Simulation summary

Substitutional Al on the La site next to substitutional Si on the La site in hexagonal La2O3 [P-3m1] (charge -1, C1 symmetry, atom: the defect's Al, with 4 O as neighbours) was studied in r2SCAN (remark: the structure may be metastable in r2SCAN), where its on-site IFC along the stiffest principal axis (rest of the lattice fixed) equals 28.1 eV/Å², its intermediate principal value of the onsite force-constant tensor Φ_ii (all other atoms clamped) equals 25.2 eV/Å² and its minimum principal value of the onsite force-constant tensor Φ_ii (all other atoms clamped) equals 19.9 eV/Å².
Within r2SCAN, a B substitutional next to a Si substitutional in diamond-cubic Ge [Fd-3m] (at the measured lattice, charge -1, C3v symmetry, atom: the defect's B, with 1 Si and 3 Ge as neighbours) is found to have an on-site IFC along the stiffest principal axis (rest of the lattice fixed) of 11.9 eV/Å², an intermediate principal value of the onsite force-constant tensor Φ_ii (all other atoms clamped) of 10.3 eV/Å² and a minimum principal value of the onsite force-constant tensor Φ_ii (all other atoms clamped) of 10.3 eV/Å².